Calculated properties

La3BiO2 [I4/mmm] by r2SCAN+rVV10 => net magnetic moment μ 0.00 μ_B/atom
Sr2Ti2O5 [P4/mmm] by DFT (r2SCAN) => net magnetic moment μ 0.00 μ_B/atom
Ti4CuO2 [P-3m1] by DFT (r2SCAN) => net magnetic moment μ 0.00 μ_B/atom
rhenium [Fm-3m] by DFT (r2SCAN) => net magnetic moment μ 0.00 μ_B/atom
GdCu9In2 [P4/mbm] by DFT (r2SCAN) => net magnetic moment μ 0.62 μ_B/atom
MnGa4O8 [C2/m] by DFT (r2SCAN) (remark: the magnetic order is undecided) => net magnetic moment μ 0.23 μ_B/atom
CaThSb2 [R-3m] by r2SCAN+rVV10 => net magnetic moment μ 0.00 μ_B/atom
NiVTe2 [Pmna] by DFT (r2SCAN) => net magnetic moment μ 0.00 μ_B/atom
MnZr2N3 [Immm] by DFT (r2SCAN) => net magnetic moment μ 0.00 μ_B/atom
lanarkite-type lead oxymolybdate by hybrid DFT (HSE06) => net magnetic moment μ 0.00 μ_B/atom
Nb3VTe8 [P-6m2] by r2SCAN+rVV10 (remark: the magnetic order is undecided) => net magnetic moment μ 0.31 μ_B/atom
Sc4Ti3O12 [P-1] by HSEsol => net magnetic moment μ 0.00 μ_B/atom
TbCoGe [Pnma] by DFT (r2SCAN) (remark: 4f moments left out) => net magnetic moment μ 0.00 μ_B/atom
Nb2Mo2C3 [C2/m] by DFT-PBEsol => net magnetic moment μ 0.00 μ_B/atom
Y2NiS [Cmcm] by DFT (r2SCAN) => net magnetic moment μ 0.00 μ_B/atom
Tm3P2 [P-3m1] by r2SCAN+rVV10 (remark: 4f moments left out) => net magnetic moment μ 0.00 μ_B/atom
Au6CdZn3 [P21/m] by DFT (r2SCAN) => net magnetic moment μ 0.00 μ_B/atom
elpasolite caesium silver bismuth chloride by r2SCAN+rVV10 => net magnetic moment μ 0.00 μ_B/atom
disodium peroxide [Immm] by hybrid DFT (HSE06) => net magnetic moment μ 0.00 μ_B/atom
In5Bi2Te [Cm] by r2SCAN+rVV10 => net magnetic moment μ 0.00 μ_B/atom
Cs3(CO3)Cl [Pnma] by r2SCAN+rVV10 => net magnetic moment μ 0.00 μ_B/atom
Pb2IBrF2 [P4/nmm] by optB86b-vdW => net magnetic moment μ 0.00 μ_B/atom
ZrTiTe3 [P21/m] by r2SCAN+rVV10 (remark: the magnetic order is undecided) => net magnetic moment μ 0.00 μ_B/atom
Co47Ga16Sn [Fmm2] by DFT (r2SCAN) => net magnetic moment μ 1.21 μ_B/atom